First-principles data

We ran r2SCAN on ScBN2 (space group P3m1) and found that its calculated minimum direct energy gap is 2.338 eV. When TiHfCN (space group P4/mmm) (-0.8% (100) biaxial strain) is calculated with PBE, the cell volume per atom is 11.1 A^3/atom.